At the HSE06 on r2SCAN geometries level, a Zn atom (bonded to 3 O and 1 H; to 4 O without the defect; 1.67 Å from the defect) at an O vacancy holding one H (charge +1; as H on metal; the missing O was bonded to 2 Ga and 1 Zn; nearest metals Zn at 2.2 Å, Ga at 2.2 Å, Ga at 2.4 Å, Zn at 2.8 Å and Ga at 3.2 Å) in am-InGaZnO4 (remark: such values missed their lab check; a learned potential made the glass) shows a ⁶⁷Zn NQCC (C_Q) of 19.2 MHz.